According to DFT (LDA), WNi9Sn2 (space group P4/mmm) has a DOS near EF (about ±0.4 eV) of 0.782 states/eV per atom.
At the r2SCAN+D3(BJ) level, the In5P3Sb2 (100) surface (space group C2) (9.7 Å thick) (remark: doubtful: it includes the strain energy of another functional's geometry) shows a surface energy σ of 0.89 J m-2.